DFT results

Within r2SCAN+D3(BJ), the (001) surface plane of francium vanadium telluride FrVTe2 in C2/c, No. 15 (8.5 Å film) (remark: doubtful: it includes the strain energy of another functional's geometry) is found to have a surface energy γ of 0.45 J m⁻². Within PBEsol, La6Ru2Zn in C2/m is found to have a lowest optical-branch frequency at the BZ center (negative for an imaginary mode) of 42.07 1/cm. Within PBEsol, the Ag-Cu compound AgCu9 in P4/mmm, No. 123 (remark: without LO-TO splitting) is found to have a highest optical phonon frequency at Γ of 254 1/cm. ordered Ti2PtSi1.5Ge0.5 in Amm2, No. 38 was studied in r2SCAN, where its aggregate shear-wave velocity VS equals 3.458 km s⁻¹ and its Debye temperature (elastic) equals 464.8 K.